Calculated properties

1. stannite-type SnCdCu$_2$Se$_4$: DFT (PBEsol) m.p. 736.2 K; vs lab value: melting point = 1063 K
2. rock-salt PbTe (space group Fm-3m): DFT (PBEsol) m.p. 1141 K; vs lab value: melting point = 925 °C (congruent)